Simulation summary

Task: estimate the DFT-PBE result for Heusler Rh<sub>2</sub>CuSn (space group Fm-3m, no. 225) (+2.4% equibiaxial strain in (001)).
Answer: average DOS within approximately ±0.2 eV of the Fermi level 0.389 states/eV per atom, mean carrier speed at the Fermi energy 5.218 10⁵ m/s, strain energy per atom 9.012 meV/atom and half-trace of the in-plane stress tensor (compression negative) 4.260 GPa

Q: What does DFT-r2SCAN give for a two-dimensional crystal of AuBr?
A: The mean 2D Young's modulus is 12.54 N/m.

Task: estimate the DFT-PBE result for hexagonal perovskite CsMgCl<sub>3</sub> (ε_[0001] = +0.75%, uniaxial).
Answer: average transverse strain -0.086 %

Task: estimate the DFT-PBE result for rhombohedral PbSnSe<sub>2</sub> (space group R-3m, no. 166) (remark: without LO-TO splitting).
Answer: ω<sub>max</sub>(Γ) 137 1/cm

Q: What does DFT-PBEsol give for Mg2NF (space group R3m) (on the lattice of Co2NF)?
A: The average DOS within approximately ±0.2 eV of the Fermi level is 0.234 states/eV per atom and the mean carrier speed at the Fermi energy is 1.862 10⁵ m/s.

Q: What does DFT (LDA) give for orthorhombic AlB<sub>3</sub>P<sub>4</sub> (space group Pmm2, no. 25)?
A: The theoretical bandgap is 0.74 eV.

Q: What does PET-OMAD-S (machine-learned potential) give for cubic VSi (space group Fm-3m, no. 225)?
A: The volume per atom is 14.1 Å3/atom.

Task: estimate the DFT-PBEsol result for rhombohedral Cs<sub>3</sub>LuCl<sub>3</sub>Br<sub>3</sub> (space group R3m, no. 160) (under 1.5 GPa pressure).
Answer: volumetric strain -9.694 %

Q: What does AM05 give for CuTa (space group Cmcm)?
A: The average DOS within approximately ±0.2 eV of the Fermi level is 0.694 states/eV per atom.

Q: What does GFN1-xTB (tight binding) give for rutile (TiO<sub>2</sub>) (ε_[100] = -1%, uniaxial)?
A: The theoretical E<sub>g</sub>^dir is 1.466 eV.
When unstrained TiO2 (rutile, P42/mnm) is measured, the smallest direct gap is 3.2 eV.

Q: What does WC give for KNaCr2Se4 (space group C2/m) (spins ferromagnetic) (remark: doubtful)?
A: The electron effective mass is 0.38 m₀.

Task: estimate the MACE-MPA-0 (machine-learned potential) result for TaAs (space group I41md).
Answer: K<sub>0</sub> 200 GPa

Q: What does GLLB-SC give for trigonal Ga<sub>2</sub>AlAs<sub>3</sub> (space group P3m1, no. 156)?
A: The theoretical E<sub>g</sub>^dir is 1.422 eV.

Q: What does r2SCAN+rVV10 give for tetragonal LaPd<sub>2</sub>Ge<sub>2</sub> (space group I4/mmm, no. 139) (under 8 GPa pressure)?
A: The average DOS within approximately ±0.2 eV of the Fermi level is 0.477 states/eV per atom.

Q: What does DFT-PBE give for rhombohedral Li<sub>2</sub>NbBiO<sub>6</sub> (space group R3, no. 146)?
A: The K<sub>0</sub> is 63 GPa.

Task: estimate the PBE+U result for tetragonal NaLaHf<sub>2</sub>O<sub>6</sub> (space group P4/mmm, no. 123) (remark: doubtful).
Answer: hole effective mass (harmonic mean over directions) 1.661 m₀